DFT results

| formula | system | functional | remark | result |
|---|---|---|---|---|
| an isolated pair of neutral He and Pt atoms | lowest electronic state found, relative to the separate atoms | scalar-relativistic MP2 | not checked against measurements; lacks spin-orbit coupling, which matters here | interaction energy (1.2 Å apart) 4.378 eV; interaction energy (1.3 Å apart) 2.189 eV; interaction energy (1.4 Å apart) 1.010 eV; interaction energy (1.5 Å apart) 0.420 eV; interaction energy (1.6 Å apart) 0.164 eV; interaction energy (1.8 Å apart) 0.095 eV |
| isolated neutral Cr–Ag atom pair | lowest electronic state found, relative to the separated-atom limit | scalar-relativistic LDA | not checked against measurements | interaction energy (2 Å apart) -0.560 eV; interaction energy (2.2 Å apart) -1.574 eV; interaction energy (2.4 Å apart) -1.878 eV |
| isolated neutral Ru–Rh atom pair | lowest electronic state found, relative to the separated-atom limit | scalar-relativistic r2SCAN | not checked against measurements | interaction energy (1.3 Å apart) 38.86 eV; interaction energy (1.4 Å apart) 22.00 eV; interaction energy (1.5 Å apart) 11.92 eV; interaction energy (1.6 Å apart) 5.790 eV; interaction energy (1.8 Å apart) -0.284 eV; interaction energy (2 Å apart) -2.412 eV |
| isolated neutral Ar–Bi atom pair | lowest electronic state found, relative to the separated-atom limit | scalar-relativistic LDA | not checked against measurements | interaction energy (0.3 Å apart) 8633.2 eV; interaction energy (0.35 Å apart) 5830.0 eV; interaction energy (0.4 Å apart) 4048.2 eV; interaction energy (0.45 Å apart) 2882.6 eV; interaction energy (0.5 Å apart) 2110.8 eV; interaction energy (0.6 Å apart) 1211.6 eV |
| isolated neutral He–Kr atom pair | lowest electronic state found, relative to the separated-atom limit | scalar-relativistic CCSD(T) | the same calculation in r2SCAN missed its lab check on noble gases' repulsion below 80 eV | interaction energy (1.4 Å apart) 7.502 eV; interaction energy (1.5 Å apart) 5.426 eV; interaction energy (1.6 Å apart) 3.893 eV; interaction energy (1.8 Å apart) 1.962 eV; interaction energy (2 Å apart) 0.962 eV; interaction energy (2.2 Å apart) 0.458 eV |
| isolated neutral Ne–Nb atom pair | lowest electronic state found, relative to the separated-atom limit | scalar-relativistic Hartree-Fock | not checked against measurements | interaction energy (1.8 Å apart) 2.582 eV; interaction energy (2 Å apart) 1.132 eV; interaction energy (2.2 Å apart) 0.552 eV; interaction energy (2.4 Å apart) 0.312 eV; interaction energy (2.6 Å apart) 0.200 eV |
| isolated neutral P–Cd atom pair | lowest electronic state found, relative to the separated-atom limit | scalar-relativistic MP2 | not checked against measurements | interaction energy (2.2 Å apart) 0.585 eV; interaction energy (2.4 Å apart) 0.240 eV; interaction energy (2.6 Å apart) 0.115 eV |
| neutral Ta atom interacting with a second neutral Ta atom in vacuum | lowest electronic state found, relative to the separated-atom limit | scalar-relativistic Hartree-Fock | not checked against measurements | interaction energy (0.9 Å apart) 439.0 eV; interaction energy (1 Å apart) 260.7 eV |
| isolated neutral H–V atom pair | lowest electronic state found, relative to the separated-atom limit | scalar-relativistic PBE0 | not checked against measurements | interaction energy (0.05 Å apart) 4680.4 eV; interaction energy (0.07 Å apart) 2980.6 eV; interaction energy (0.1 Å apart) 1775.3 eV; interaction energy (0.125 Å apart) 1257.8 eV; interaction energy (0.15 Å apart) 939.5 eV; interaction energy (0.2 Å apart) 577.6 eV |
| isolated neutral F–Pb atom pair | lowest electronic state found, relative to the separated-atom limit | scalar-relativistic PBE0 | not checked against measurements | interaction energy (0.6 Å apart) 644.1 eV; interaction energy (0.7 Å apart) 376.2 eV; interaction energy (0.8 Å apart) 228.3 eV |
| an isolated pair of neutral Si and Tl atoms | lowest electronic state found, relative to the separate atoms | scalar-relativistic PBE0 | not checked against measurements | interaction energy (0.6 Å apart) 930.0 eV; interaction energy (0.7 Å apart) 560.1 eV; interaction energy (0.8 Å apart) 347.9 eV; interaction energy (0.9 Å apart) 217.1 eV |
| isolated neutral K–Zr atom pair | lowest electronic state found, relative to the separated-atom limit | scalar-relativistic r2SCAN | not checked against measurements | interaction energy (0.6 Å apart) 802.3 eV; interaction energy (0.7 Å apart) 499.5 eV; interaction energy (0.8 Å apart) 318.6 eV; interaction energy (0.9 Å apart) 204.1 eV |